DFT results

We ran HSE06 on r2SCAN geometries on 4H-SiC (P63mc) doped with 7.6×10²⁰ cm⁻³ Be (1.56% of the C sublattice) (periodic neutral impurity centers of 3m symmetry, pseudo-cubic site with a first shell of 4 Si, pristine r2SCAN lattice vectors, non-SOC calculation) (remark: not checked against measurements; another form is close in energy, and other methods may prefer it) and found that its magnetic moment per impurity atom is 2 μ_B, its Be local moment is 0.40 μ_B and its spin magnetic moment on the atoms coordinating Be is 0.41 μ_B.